DFT results

| compound | symmetry | case | method | cell spin magnetic moment [Bohr magnetons] | maximum local spin moment [Bohr magnetons] |
|---|---|---|---|---|---|
| NiMgO3 | R-3 | V_Ni[0] defect, 40-atom host supercell | r²SCAN | 4 | 0.694 |